According to PBEsol on HSE06 geometries, Sb at the Ga position (Sb<sub>Ga</sub>) in GaP (gallium monophosphide) (charge -1, spin 1/2, about C3v symmetry, nucleus: Sb with 3 P at 2.59 Å, part of the defect and with the most spin) has a C<sub>Q</sub>(¹²¹Sb) of 272 MHz and a Voronoi spin population of the atom of 0.263 electrons.